First-principles data

We ran GGA-PBEsol on TeSnO4 [P2_13] and found that its enthalpy of formation is -0.9 eV/atom.
We ran optB88-vdW on NbSiSb [P4/nmm] and found that its enthalpy of formation is -0.3 eV/atom.
We ran r2SCAN meta-GGA on MnRhCoSi [F-43m] and found that its enthalpy of formation is -0.6 eV/atom.
We ran HSE06 hybrid DFT on orthorhombic Ba2SiO4 [Pnma] and found that its enthalpy of formation is -3.1 eV/atom. Experiment gives it a formation enthalpy of -3.3874 eV/atom (298 K).
When BeZn5Te6 [P3m1] is calculated with MACE-MPA-0 (machine-learned potential), the enthalpy of formation is -0.5 eV/atom.
We ran HSE06 hybrid DFT on Ga3Al2P4As [R3m] (remark: doubtful: it includes the strain energy of another functional's geometry) and found that its enthalpy of formation is -0.6 eV/atom.
We ran HSE06 hybrid DFT on GeSn6C [P3m1] and found that its enthalpy of formation is 0.5 eV/atom.
We ran GGA-PBEsol on Ba2CN2O [R-3m] and found that its enthalpy of formation is -1.4 eV/atom.
We ran GGA-PBEsol on Sc2InY2N5 [I4mm] and found that its enthalpy of formation is -1.5 eV/atom.
When AgCuCdGeS4 [I-4] is calculated with rSCAN, the enthalpy of formation is -0.5 eV/atom.
When MgPbF6 [R-3] is calculated with DFT-LDA (remark: doubtful: it includes the strain energy of another functional's geometry), the enthalpy of formation is -2.7 eV/atom.
We ran DFT-LDA on Cs2SnHgI6 [R-3] and found that its enthalpy of formation is -1.2 eV/atom.
When Sc2SeP [P6_3/mmc] is calculated with MACE-MPA-0 (machine-learned potential), the enthalpy of formation is -1.6 eV/atom.
When K2ThSnSe4 [P2/m] is calculated with GGA-PBEsol, the enthalpy of formation is -1.3 eV/atom.
We ran GGA-PBEsol on Cd8S3SeTe4 [P3m1] and found that its enthalpy of formation is -0.5 eV/atom.
When BeRu3Ti4 [Im-3m] is calculated with DFT-LDA (remark: doubtful: it includes the strain energy of another functional's geometry), the enthalpy of formation is -0.6 eV/atom.
When TaNb6Zn [Pm-3] is calculated with HSE06 hybrid DFT, the enthalpy of formation is 0.0 eV/atom.
We ran DFT-LDA on MgCd3Ge8 [R-3m] and found that its enthalpy of formation is 0.2 eV/atom.
We ran MACE-MPA-0 (machine-learned potential) on CaH4O2BrCl [Imm2] and found that its enthalpy of formation is -1.6 eV/atom.
We ran vdW-DF3-opt1 on Y2SnSe4 [C2/m] (remark: doubtful: it includes the strain energy of another functional's geometry) and found that its enthalpy of formation is -1.5 eV/atom.
We ran HSE06 hybrid DFT on Ge3Si2C [I-4m2] (remark: doubtful: it includes the strain energy of another functional's geometry) and found that its enthalpy of formation is 0.4 eV/atom.
We ran SOGGA11 on CaScZn4 [Pmmm] and found that its enthalpy of formation is -0.3 eV/atom.
We ran HSE06+D3(BJ) on TaPt2Se4STe [Cm] and found that its enthalpy of formation is -0.5 eV/atom.
When Pt4Te4SSe3 [Cm] is calculated with rVV10, the enthalpy of formation is -0.3 eV/atom.